Calculated properties

4H-silicon carbide, K-on-C substitution, 4H polytype, hexagonal (h) C site, charge +1, 2 unpaired electrons, no free-carrier scattering, 1e20 defects/cm³, averaged over directions
functional: PBEsol (partly with r2SCAN force constants) + T-matrix and Boltzmann transport
remark: the same calculation in r2SCAN missed its lab check on dopants that give free carriers; leaves out scattering by the defect's spin or reorientation; from a small supercell, whose images affect the defect strongly; sensitive to a small gap between the defect's levels
lattice thermal conductivity κ_L at 300 K in the mass-only approximation for defect scattering: 298 W/m-K

rhombohedral indium gallium zinc oxide (#160), Zr-on-Ga substitution, ordered model, charge +1, no free-carrier scattering, 1e20 defects/cm³
functional: PBEsol (partly with r2SCAN force constants) + T-matrix and Boltzmann transport
remark: the same calculation in r2SCAN missed its lab check on dopants that give free carriers; the defect's scattering is probably a little low; the real, disordered material conducts heat much less well
κ_L ∥ c at 300 K: 16.2 W/m-K

beta-gallium(III) oxide, P interstitial, charge +5, no free-carrier scattering, 1e20 defects/cm³, averaged over directions
functional: r2SCAN + T-matrix and Boltzmann transport
remark: this method missed its lab check on dopants that give free carriers; the defect's scattering is probably a little low; rough, as a distortion around the defect is nearly unstable
lattice thermal conductivity κ_L at 300 K for a boundary mean free path of 20 nm: 3.90 W/m-K
lattice thermal conductivity κ_L at 300 K for a boundary mean free path of 100 nm: 5.21 W/m-K
lattice thermal conductivity κ_L at 300 K for a boundary mean free path of 1000 nm: 6.81 W/m-K

wurtzite zinc(II) oxide, Fe interstitial, charge +3, 5 unpaired electrons, no free-carrier scattering, 1e20 defects/cm³, averaged over directions
functional: HSE06 (partly with r2SCAN force constants) + T-matrix and Boltzmann transport
remark: the same calculation in r2SCAN missed its lab check on dopants that give free carriers; the defect's scattering is probably a little low; leaves out scattering by the defect's spin or reorientation
lattice thermal conductivity κ_L at 300 K for a boundary mean free path of 20 nm: 7.16 W/m-K
lattice thermal conductivity κ_L at 300 K for a boundary mean free path of 100 nm: 10.9 W/m-K
lattice thermal conductivity κ_L at 300 K for a boundary mean free path of 1000 nm: 15.4 W/m-K